Computed values

1. MgBeMn2Ga4Mo3O16 in P63mc: r²SCAN Λ50 at 300 K (phonon BTE, r2SCAN) 54.1 nm, four-phonon contribution to the total scattering rate of heat-carrying phonons at 300 K (BTE, r2SCAN) 5.2 %
2. Al4GeSiAs4 in P3m1: r²SCAN Λ50 at 300 K (phonon BTE, r2SCAN) 387.2 nm, r2SCAN-BTE orientationally averaged lattice thermal conductivity at 300 K in the isotopically pure limit 76.62 W/(m K), four-phonon contribution to the total scattering rate of heat-carrying phonons at 300 K (BTE, r2SCAN) 16.2 %
3. MgY3LiAs4 in P2/m: r²SCAN+rVV10 Λ50 at 300 K (phonon BTE, r2SCAN) 41.1 nm, four-phonon contribution to the total scattering rate of heat-carrying phonons at 300 K (BTE, r2SCAN) 7.9 %
4. AuCe2P2O in P-1: r²SCAN Λ50 at 300 K (phonon BTE, r2SCAN) 49.5 nm, four-phonon contribution to the total scattering rate of heat-carrying phonons at 300 K (BTE, r2SCAN) 5.6 %
5. SbAs3O6 in P4332: r²SCAN+rVV10 Λ50 at 300 K (phonon BTE, r2SCAN) 24.0 nm, four-phonon contribution to the total scattering rate of heat-carrying phonons at 300 K (BTE, r2SCAN) 6.1 %
6. PbSn3Se4 in P21/m: r²SCAN+rVV10 Λ50 at 300 K (phonon BTE, r2SCAN) 9.7 nm, r2SCAN-BTE orientationally averaged lattice thermal conductivity at 300 K in the isotopically pure limit 1.28 W/(m K), four-phonon contribution to the total scattering rate of heat-carrying phonons at 300 K (BTE, r2SCAN) 13.3 %, lattice thermal conductivity along the most conductive direction at 300 K (BTE, r2SCAN) 2.11 W/(m K)
7. Ni3NaK2H9 in R-3m: r²SCAN Λ50 at 300 K (phonon BTE, r2SCAN) 34.7 nm, four-phonon contribution to the total scattering rate of heat-carrying phonons at 300 K (BTE, r2SCAN) 12.0 %
8. CdSnP14 in Pnma: r²SCAN Λ50 at 300 K (phonon BTE, r2SCAN) 23.5 nm, r2SCAN-BTE orientationally averaged lattice thermal conductivity at 300 K in the isotopically pure limit 3.40 W/(m K), four-phonon contribution to the total scattering rate of heat-carrying phonons at 300 K (BTE, r2SCAN) 9.0 %
9. Li3B5O8(OH)2 in P41212: r²SCAN Λ50 at 300 K (phonon BTE, r2SCAN) 25.4 nm, four-phonon contribution to the total scattering rate of heat-carrying phonons at 300 K (BTE, r2SCAN) 16.0 %
10. CeCmO4 in P4/nmm: r²SCAN Λ50 at 300 K (phonon BTE, r2SCAN) 12.0 nm, four-phonon contribution to the total scattering rate of heat-carrying phonons at 300 K (BTE, r2SCAN) 3.1 %
11. LuGdO3 in Ibca: r²SCAN Λ50 at 300 K (phonon BTE, r2SCAN) 128.4 nm, four-phonon contribution to the total scattering rate of heat-carrying phonons at 300 K (BTE, r2SCAN) 2.7 %
12. CrLaOS2 in Pnma: r²SCAN Λ50 at 300 K (phonon BTE, r2SCAN) 38.4 nm, four-phonon contribution to the total scattering rate of heat-carrying phonons at 300 K (BTE, r2SCAN) 4.0 %